Q: What does rev-vdW-DF2 give for Rh(CH₂CHCH₂)(CO)₂ adsorbed on Rh(211) already carrying 11.2 H adatoms per square nanometre (1.07 nm² cell)?
A: The minimum Rh-Rh bond length between adsorbate and surface is 2.69 Å, the closest C(ads)–Rh(surf) contact is 1.99 Å, the closest H(ads)–Rh(surf) contact is 1.99 Å, the max. Rh-C bond length (adsorbate) is 2.27 Å, the maximum C–C bond distance in the adsorbate is 1.46 Å and the internal C-O bond length of the adsorbate is 1.18 Å.